Computed values

Task: estimate the r²SCAN+rVV10 result for a Ge DB backed by three O atoms near the Ge(001)/GeO₂ interface (3.7 Å into the amorphous GeO2 from interface 2, total charge 0, reaction: Ge• + HCl → Ge-Cl + H) (remark: one path at one site in one model; the released atom ends up bonded, not free; an end point may not be fully relaxed; more than one step, with one saddle converged; not checked against measurements).
Answer: energy at the top of the minimum-energy path relative to the unreacted neutral dangling bond and isolated HCl 0.81 eV

Q: What does RPBE give for a dangling bond of N3≡Si• type near the Si₃N₄ interface with both polar faces of Al₀.₂₅Ga₀.₇₅N (1.0 Å into the amorphous Si3N4 from interface 2, the N face, (000-1), of Al0.25Ga0.75N against Si3N4, total charge 0, reaction: among the atoms of Si• + HCl, a step that breaks N-Si and Si-H and forms N-H and Si-Cl) (remark: one path at one site in one model; a more direct path may be much lower; not checked against measurements)?
A: The energy at the top of the minimum-energy path relative to the unreacted neutral dangling bond and isolated HCl is 2.21 eV.

Q: What does RPBE give for a Si dangling bond (backed by three C) near the interface of SiO2 on the polar faces of 4H-SiC (0.8 Å into the 4H-SiC from interface 1, the Si face, (0001), of 4H-SiC against SiO2, total charge 0, reaction: Si• + HCl → Si-Cl + H) (remark: one path at one site in one model; the released atom ends up bonded, not free; not checked against measurements)?
A: The energy at the top of the minimum-energy path relative to the unreacted neutral dangling bond and isolated HCl is 2.89 eV, the final-state energy relative to the isolated neutral dangling bond and gas-phase HCl is 0.82 eV and the reaction energy from isolated reactants to isolated products is 2.36 eV.

Task: estimate the LC-ωPBE result for a Ga dangling bond (backed by three N) near the interface of SiO2 on the polar faces of Al0.25Ga0.75N (0.6 Å into the Al0.25Ga0.75N from interface 1, the metal face, (0001), of Al0.25Ga0.75N against SiO2, total charge 0, reaction: Ga• + HCl → Ga-Cl + H) (remark: one path at one site in one model; the released atom ends up bonded, not free; an end point may not be fully relaxed; may include a change elsewhere in the stack; more than one step, with one saddle converged; not checked against measurements).
Answer: energy at the top of the minimum-energy path relative to the unreacted neutral dangling bond and isolated HCl 0.94 eV

Q: What does RPBE give for a Ge2Si≡Si• center near the interface of HfO₂/SiO₂ with Si₀.₇₅Ge₀.₂₅(001) coherently strained to Si (0.6 Å into the Si0.75Ge0.25 from interface 4, the lower (001) face of Si0.75Ge0.25 against SiO2, total charge 0, reaction: Si• + HCl → Si-Cl + H) (remark: one path at one site in one model; a route with other bond changes is lower; the released atom ends up bonded, not free; not checked against measurements)?
A: The energy at the top of the minimum-energy path relative to the unreacted neutral dangling bond and isolated HCl is 2.29 eV.